We ran r2SCAN on Sc4Cu3Ag (space group P4/mmm) and found that its Sc–Cu nearest-neighbor distance is 2.80 angstrom and its Sc–Ag nearest-neighbor distance is 2.95 angstrom.